Computed values

With HSE, we obtain for Ni10Au2InCo3 (Pmmm) (remark: doubtful: it includes the strain energy of another functional's geometry) a ΔE_mix vs. I4/mmm Ni5AuIn2 and I4/mmm Ni5AuCo2 of 34.82 meV/atom.